Calculated properties

MgBi2O6 [Cmmm] by PBEsol+D3(BJ) (remark: doubtful: it includes the strain energy of another functional's geometry) → energy relative to the P42/mnm ordering 50.37 meV/atom